Compound; Space group; System; Theory; Outer atoms move out from slab middle (O) [Å]
RbCON4H; P-1, #2; (001) surface plane, O-terminated, with C beneath; r2SCAN; -0.30